Simulation summary

| compound | space group | functional | remark | enthalpy of formation [eV per atom] |
|---|---|---|---|---|
| Y2GaAlN4 | C2/m, monoclinic | revTPSS | doubtful: it includes the strain energy of another functional's geometry | -1.1 |
| Bi4Se3 | C2/m, monoclinic | PBEsol | - | -0.3 |
| C18H16Se2 | P2_1/c, monoclinic | rVV10 | - | -0.1 |
| Y3HfZn2Al6 | R3m, rhombohedral | PBEsol | - | -0.5 |
| Ni4Mn3Fe | I4/mmm, tetragonal | PBEsol | - | 0.1 |
| Na2SiSe3 | P2_1/c, monoclinic | MACE-MPA-0 (machine-learned potential) | - | -0.9 |
| Ni5AgCu4Sn2 | Cm, monoclinic | r2SCAN | - | 0.0 |
| Hf3CrMn2Si6 | Immm, orthorhombic | PBE | - | -0.6 |
| VMnFe4 | F-43m, cubic | r2SCAN | doubtful | 0.0 |
| RhGa2 | P4/mmm, tetragonal | SCAN | doubtful: it includes the strain energy of another functional's geometry | -0.5 |
| Ba2AuAg3Sn4 | P-4m2 | PET-OMAD-S (machine-learned potential) | - | -0.5 |
| Ru4ZnGa5 | P4/mmm, tetragonal | PET-MAD-S 1.6 (machine-learned potential) | - | -0.3 |